Calculated properties

[HSE06 on r2SCAN geometries] a-InGaZnO4 (cooling rate 270 K/ps), O atom (bonded to 3 In and 1 Zn at 2.04 to 2.23 Å), defect-free, melt-quenched sample 6 (remark: such values missed their lab check; a learned potential made the glass): ¹⁷O quadrupole coupling C_Q (eQV_zz/h) = -3.80 MHz
[RPBE on rescaled r2SCAN geometries] TiAl3 in No. 139, interstitial C atom (C_i), p(CH4) = p(H2) = 1 bar, assuming no compound formation (remark: not checked against measurements): common logarithm of the equilibrium C-to-host atom ratio in solid solution at 100 °C = -15.3, common logarithm of the equilibrium C-to-host atom ratio in solid solution at 400 °C = -6.3
[r2SCAN+rVV10//rev-vdW-DF2] Mo(CO)2(ads) → Mo(CO)(ads) + CO(ads) on Mo(110) (remark: this method puts whole depositions too far uphill): ΔE_rxn (species adsorbed separately) = 0.55 eV
[HSE06 + Boltzmann transport with a constant mean free path] HfPtAl in No. 189, geometry optimized at the r²SCAN level (remark: the same calculation in r2SCAN missed its lab check; so anisotropic that a polycrystal's value can lie far from the mean): ordinary low-field Hall coefficient RH for B ∥ a at 295 K (negative for electrons) = 5.24 ×10⁻¹⁰ m³/C, 295 K low-field ordinary Hall coefficient (B along c, electrons negative, holes positive) = 6.22 ×10⁻¹⁰ m³/C, directionally averaged low-field Hall coefficient R0 at T = 295 K = 5.57 ×10⁻¹⁰ m³/C
[r2SCAN-D4 on a saddle from the learned potential OrbMol-v2] gas-phase formation of Mo(SiH3)Cl3 and SiH3Cl from MoCl4 and Si2H6 by silylation (remark: not checked against measurements; DFT didn't confirm this saddle): transition-state electronic energy relative to the separated reactants (triplet path) = 94.7 kJ/mol
[r2SCAN meta-GGA] wurtzite BeO in P63mc, vacancy of O, in its lowest form at each charge (remark: not checked against measurements): relaxation volume at charge +1, Fermi level at the top of the valence band = 1.7 Å³, relaxation volume ΔV_rel of the +1 charge state, Fermi energy at the conduction band edge = 9.6 Å³, formation energy shift per percent of tensile biaxial (001) strain, q = +1, at EF = EV = 15 meV/%, strain derivative of the defect formation energy under uniaxial tension along [100], charge state +1, Fermi level at the VBM = 6 meV/%
[ωB97M-V//ωB97X-D3(BJ)] reaction WO2Br2(g) → WO2Br(g) + Br(g) (remark: not checked against measurements): bond dissociation energy (BDE) at 0 K = 3.82 eV
[r2SCAN+rVV10] amorphous SiO2 with 4.1 OH per nm², surface O atom (bonded to Si, and to W of the adsorbate; 0.4 Å below the adsorbate-free surface's top heavy atom; one of 2 alike) beside the adsorbed product of the step O-H* + O-WF5* → (O)2WF4* + HF (earlier: WF6 binds at O-H and loses F as HF), coverage 0.69 per nm² (remark: one small patch, and a learned potential made the glass; the surface is metastable, as it has a lower form; the product may have lower forms): bond distance R(O–Si) = 1.66 Å, substrate–adsorbate bond distance d(O–W) = 1.88 Å
[rev-vdW-DF2//r2SCAN+rVV10] fluorinated monoclinic HfO2(001), with 7.6 bridging F per nm², etch step HF(g) → F (on 1 Hf) + H (on 1 O) (HF splitting its H-F bond, starting over Hf and O), 1.06 nm² supercell (remark: not checked against measurements; the surface is metastable, as it has a lower form): reaction energy relative to the separated reactants = -1.43 eV
[ωB97M-V/SMD//B3LYP-D4] the fourth transition state in the aqueous cleavage of the Si-N bond of Si(NH2)3-N(SiH3)2 (a cluster model of silicon nitride) by water (helped by H3PO4), 3 further explicit waters, etchant at 1 mol/L, associative path; at this point: Si-O forms and H transfer: bond order (Wiberg) of the Si–N linkage to the departing fragment = 0.75, IAO atomic charge at the Si centre = 1.75 e, IAO charge on the leaving N = -1.33 e, Wiberg bond index of the forming Si–O bond = 0.04
[DFT (PBEsol)] 6-atom Bi cluster on the W(110) surface, lowest total energy among the structures sampled, no cluster-surface reaction (remark: the same calculation in r2SCAN+rVV10 missed its lab check; a larger cell may hold a lower, longer shape): energy cost of dividing into two surface-bound clusters with 4 and 2 atoms = 0.39 eV
[transition-state theory on optB88-vdW//r2SCAN+rVV10] TiN(100) (clean surface), reaction MoCl5 → MoCl4* + Cl* at a full inhibitor layer of benzotriazole (bound by benzotriazole → C6H4N3* + ½ H2; 5.0 per nm²), less one molecule per cell,, 1.78 nm² supercell, gas pressure 10 Pa (remark: not checked against measurements; from a constrained structure, not a true saddle; its electronic state is in doubt; the adsorbed precursor is ionized, so this holds only at about one per cell; the product can fall back, so it assumes a further step that takes 1 s; the rate leaves out the wait in a deeper state, so may be far too fast; the top may be a constrained point on the way into the layer; with estimated vibrations): log₁₀ of the net reaction rate per surface site (s⁻¹) at 250 °C, side reactions ignored = -6.1, log₁₀ of the net reaction rate per surface site (s⁻¹) at 400 °C, side reactions ignored = -7.2, log₁₀ of the net reaction rate per surface site (s⁻¹) at 550 °C, side reactions ignored = -8.6